rock-salt NaF (space group Fm-3m) / HSE06@PBE / calculated min. direct gap: 8.245 eV; vs experiment: band gap 11.5 eV (approximate)